{"formula": "Zn4S2SeTe", "sg": "P3m1", "case": "+1% uniaxial strain parallel to [0001]", "xc": "DFT-r2SCAN", "me* [m₀]": 0.16}
{"formula": "PbGe3O8", "sg": "C2/m", "case": "+0.8% uniaxial strain parallel to [010]", "xc": "DFT-r2SCAN", "me* [m₀]": 0.18}
{"formula": "YSc2GaN4 (yttrium scandium gallium nitride)", "sg": "Cm", "xc": "DFT-PBEsol", "me* [m₀]": 0.30}
{"formula": "carbon ditelluride", "sg": "Pbcn", "case": "+2.4% (001) biaxial strain", "xc": "rVV10", "remark": "doubtful", "me* [m₀]": 0.71}
{"formula": "GaAl4P4As", "sg": "I-4", "xc": "TASK", "remark": "doubtful", "me* [m₀]": 0.32}
{"formula": "La2WO6", "sg": "Pmn21", "case": "-0.75% biaxial strain in the (001) plane", "xc": "r2SCAN+rVV10", "me* [m₀]": 1.46}
{"formula": "C12H12N2S2", "sg": "P-1", "case": "at p = 3 GPa", "xc": "HSE12s", "me* [m₀]": 0.95}
{"formula": "KRb3Li4Te4 (potassium rubidium lithium telluride)", "sg": "I4mm", "case": "-1.5% (001) biaxial strain", "xc": "DFT-HSE06", "me* [m₀]": 0.25}
{"formula": "red lead (Pb3O4)", "case": "-3.6% uniaxial strain parallel to [110]", "xc": "DFT-r2SCAN", "me* [m₀]": 0.38}
{"formula": "Cd6S5Se", "sg": "R3m", "case": "at p = 1 GPa", "xc": "DFT-PBEsol", "me* [m₀]": 0.10}
{"formula": "Sr2SnH8 (strontium tin hydride)", "sg": "C2/m", "xc": "DFT-HSE06", "me* [m₀]": 0.85}
{"formula": "chalcopyrite magnesium silicon diphosphide", "sg": "I-42d", "case": "+1% uniaxial strain parallel to [100]", "xc": "PBEsol+D3(BJ)", "me* [m₀]": 0.34}